DFT results

Compound & Case & Method & Remark & C_Q(¹⁷O) [MHz] & Electric field gradient asymmetry parameter \\
\hline
a-InGaZnO$_4$ & O atom (bonded to 2 In and 2 Zn at 1.96 to 2.42 Å), quenched, defect-free, sample ID 3 & r²SCAN & such values missed their lab check; a learned potential made the glass & 3.11 & 0.24 \\